DFT results

Task: estimate the DFT (PBEsol) result for orthorhombic ordered K₀.₅Li₀.₅MnO₂ (space group Pmm2).
Answer: density 3.771 g/cm³, mean distance to the nearest neighbour 1.980 Å, lattice constant a 2.862 Å, lattice constant b 4.771 Å, lattice constant c 7.093 Å and mean distance from the K site to its 6 nearest neighbours 2.630 Å

Task: estimate the DFT (PBEsol) result for CdSe (space group P63/mmc).
Answer: density 6.996 g/cm³, mean distance to the nearest neighbour 2.832 Å, lattice constant a 3.993 Å, lattice constant c 6.580 Å and shortest distance from Cd to another atom 2.832 Å
In the lab, CdSe (wurtzite, P63mc) shows a density of 5.63 g/cm³.

Q: What does DFT (PBE) give for BaCaTiZrO6 (space group F-43m) (on the lattice of SrCaTiZrO6)?
A: The mean electron effective mass is 0.61 m_e.

Q: What does r2SCAN meta-GGA give for B2 NiGa (space group Pm-3m)?
A: The density is 8.945 g/cm³, the mean distance to the nearest neighbour is 2.492 Å, the lattice constant a is 2.878 Å and the mean distance from the Ga site to its 8 nearest neighbours is 2.492 Å.
As measured, NiGa (Pm-3m) has a = 2.879 Å (β, CsCl type).